{"formula": "monoclinic MgCoTe3", "sg": "P21", "xc": "r2SCAN+rVV10", "formation energy [eV per atom]": -0.41}
{"formula": "monoclinic NiAs2S4", "sg": "P21/m", "xc": "r2SCAN+rVV10", "volume [Å³ per atom]": 20.3}
{"formula": "rhombohedral Li4BaTe3", "sg": "R-3m", "xc": "r2SCAN+rVV10", "computed least direct gap [eV]": 2.78}
{"formula": "tetragonal Pd2Au2MoTe5", "sg": "P4/mmm", "xc": "r2SCAN+rVV10", "formation energy [eV per atom]": 0.02}
{"formula": "tetragonal Ag2HgMoS4", "sg": "I-42m", "xc": "DFT-r2SCAN", "volume [Å³ per atom]": 24.2}
{"formula": "cubic Mg3MnCoNi", "sg": "F-43m", "case": "(111) facet", "xc": "DFT-r2SCAN", "surface energy [J/m²]": 1.18}
{"formula": "orthorhombic Li2BeGeO4", "sg": "C2221", "xc": "r2SCAN+rVV10", "density [g/cm³]": 3.48, "energy above competing phases [meV/atom]": 16, "cohesive energy [eV/atom]": 5.21}
{"formula": "monoclinic CoCrF7", "sg": "C2/m", "xc": "HSE06+D3", "largest atomic moment [μB]": 3.19, "magnetisation [T]": 0.00, "lead of parallel spins over the best other order [meV per magnetic atom]": -45}
{"formula": "trigonal BaPt3Zn2P2", "sg": "P-3m1", "xc": "DFT-r2SCAN", "mass that the first step gives off as Zn [%]": 3.6}
{"formula": "monoclinic Ti8C3N4", "sg": "C2/m", "xc": "DFT-r2SCAN", "volume [Å³ per atom]": 10.4}
{"formula": "rhombohedral InAl3N4", "sg": "R3m", "xc": "DFT-r2SCAN", "volume [Å³ per atom]": 11.6}
{"formula": "Mn3Pd", "sg": "Immm", "case": "(010) surface", "xc": "DFT-r2SCAN", "surface energy [J/m²]": 1.67}
{"formula": "ErMn7O12", "sg": "Im-3", "xc": "r2SCAN+U", "volume [Å³ per atom]": 10.2}
{"formula": "Nb2Cr4C3", "sg": "P21/m", "xc": "DFT-r2SCAN", "computed band gap [eV]": 0.00}
{"formula": "orthorhombic Tc3Mn3Sn2", "sg": "Amm2", "xc": "DFT-r2SCAN", "formation energy [eV per atom]": 0.05}
{"formula": "monoclinic K4FeTe3", "sg": "C2/m", "xc": "DFT-r2SCAN", "formation energy [eV per atom]": -0.86}
{"formula": "wadsleyite (Mg2SiO4)", "sg": "Imma", "lab value": "formation enthalpy = -2142 kJ/mol (β, 298 K, assessed from calorimetry and phase equilibria)", "xc": "DFT-r2SCAN", "formation energy [eV per atom]": -3.04}
{"formula": "monoclinic BiRuO4", "sg": "C2", "xc": "r2SCAN+rVV10", "net moment per magnetic atom with spins free to turn [μB]": 0.00}
{"formula": "cubic FeTe2", "sg": "Pa-3", "xc": "DFT-r2SCAN", "shear modulus [GPa]": 37, "Young's modulus [GPa]": 82}
{"formula": "trigonal Cr2Si", "sg": "P-3m1", "xc": "DFT-r2SCAN", "remark": "the magnetic order is undecided", "largest atomic moment [μB]": 1.83, "magnetisation [T]": 0.65, "size of the spin polarisation at Fermi level [%]": 100}
{"formula": "tetragonal BaNi2Cu2Au2ZnSn2", "sg": "I4/mmm", "xc": "DFT-r2SCAN", "formation energy [eV per atom]": -0.31}
{"formula": "Fe4Rh3Pd", "sg": "P4/mmm", "case": "(201) surface", "xc": "DFT-r2SCAN", "surface energy [J/m²]": 1.90}
{"formula": "I-Cu2WS4", "sg": "I-42m", "xc": "DFT-r2SCAN", "volume [Å³ per atom]": 22.2}
{"formula": "rhombohedral Th2OsTe", "sg": "R-3m", "xc": "r2SCAN+rVV10", "bulk modulus [GPa]": 92}
{"formula": "rhombohedral Co3RhPt2", "sg": "R32", "xc": "DFT-r2SCAN", "net magnetic moment [μB per atom]": 1.26}
{"formula": "trigonal BaNi2Cl6", "sg": "P-31m", "xc": "r2SCAN+U", "volume [Å³ per atom]": 25.8}
{"formula": "monoclinic NbCrP3", "sg": "P21/m", "xc": "r2SCAN+rVV10", "net magnetic moment [μB per atom]": 0.00}
{"formula": "tetragonal HgMnF4", "sg": "I41md", "xc": "DFT-HSE06", "mean altermagnetic splitting in HSE06 [eV]": 0.053}
{"formula": "tetragonal CaCu5O6", "sg": "P42/mmc", "xc": "r2SCAN+U", "shear modulus [GPa]": 38, "Young's modulus [GPa]": 107}
{"formula": "hexagonal Cr2Co4P3", "sg": "P-6", "xc": "DFT-r2SCAN", "density [g/cm³]": 7.14, "cohesive energy [eV/atom]": 4.51, "states at Fermi level [per eV per atom]": 0.313}
{"formula": "cubic LiAl5S8", "sg": "F-43m", "xc": "DFT-r2SCAN", "net magnetic moment [μB per atom]": 0.00}
{"formula": "orthorhombic ScGaHfO5", "sg": "Pnma", "xc": "DFT-r2SCAN", "density [g/cm³]": 6.87, "energy above competing phases [meV/atom]": 57, "cohesive energy [eV/atom]": 6.66}